DFT results

crystal	functional	remark	result
BiOI on GeI2	r²SCAN+rVV10 with HSE06 band edges	this method failed a lab check: barrier for holes	valence band step from BiOI to GeI₂ 0.534 eV
2D heterostructure Bi₂Te₃/In2Se3-oct	r²SCAN+rVV10 with HSE06 band edges	this method failed a lab check: barrier for holes	valence band step from Bi₂Te₃ to In₂Se₃-oct -1.187 eV
2D heterostructure PtSe₂/Bi₂Te₂Se	r²SCAN+rVV10 with HSE06 band edges	this method failed a lab check: barrier for holes	valence band step from PtSe₂ to Bi₂Te₂Se 0.199 eV
2D heterostructure Bi₂Te₂S/MoSi₂N₄	r²SCAN+rVV10 with HSE06 band edges	this method failed a lab check: barrier for holes	valence band step from Bi₂Te₂S to MoSi₂N₄ -0.418 eV
2D heterostructure PtTeS/MoS₂	r²SCAN+rVV10 with HSE06 band edges	this method failed a lab check: barrier for holes	valence band step from PtTeS to MoS₂ 0.202 eV
2D heterostructure phosphorene/PbBi₂Te₄	r²SCAN+rVV10 with HSE06 band edges	this method failed a lab check: barrier for holes	valence band step from phosphorene to PbBi₂Te₄ -0.145 eV
2D heterostructure BiTeBr/WSe₂	r²SCAN+rVV10 with HSE06 band edges	unreliable, as it has next to no gap; this method failed a lab check: barrier for holes	valence band step from BiTeBr to WSe₂ 1.620 eV
PdS2 on SnSe2	r²SCAN+rVV10 with HSE06 band edges	this method failed a lab check: barrier for holes	valence band step from PdS₂ to SnSe₂ -0.257 eV
2D heterostructure PdS₂/GaSe	r²SCAN+rVV10 with HSE06 band edges	this method failed a lab check: barrier for holes	valence band step from PdS₂ to GaSe -0.178 eV
2D heterostructure BiITe/WSeS	r²SCAN+rVV10 with HSE06 band edges	this method failed a lab check: barrier for holes	valence band step from BiITe to WSeS -0.167 eV
2D heterostructure Bi₂Se₃/In2Se3-oct	r²SCAN+rVV10 with HSE06 band edges	this method failed a lab check: barrier for holes	valence band step from Bi₂Se₃ to In₂Se₃-oct -0.514 eV
WS2 on BiTeBr	r²SCAN+rVV10 with HSE06 band edges	this method failed a lab check: barrier for holes	valence band step from WS₂ to BiTeBr -1.038 eV